r²SCAN+rVV10 run on a free-standing (-111) film of 5 cation layers cut from monoclinic (P21/c) Hf0.5Zr0.5O2, Hf and Zr in alternate planes, with 4 × (O replaced by NH) on each face per 44 Å² cell (remark: not checked against measurements; sensitive to the arrangement of H; the k-mesh can miss a band edge) finished: mean IE of the two faces = 4.73 eV, electron affinity χ (two-surface average) = 0.94 eV